Calculated properties

We ran PET-OMat-S+D3(BJ) (machine-learned potential) on ordered Ta0.5Nb0.5P (Imm2) (Imm2 ordering, 50% unlike pairs) and found that its energy per atom referenced to the Imm2-ordered phase with 33% unlike pairs is 0.179 meV/atom.